First-principles data

According to PBEsol, the (001) surface of V2MnPd6 (C2/m) (7.7 Å film) (remark: doubtful) has a surface energy γ of 2.09 J/m². According to rVV10, a 2D form of Bi3InSb2Te9 (Cm) (2 monolayers) (remark: doubtful) has a conduction-band effective mass of 0.38 m0.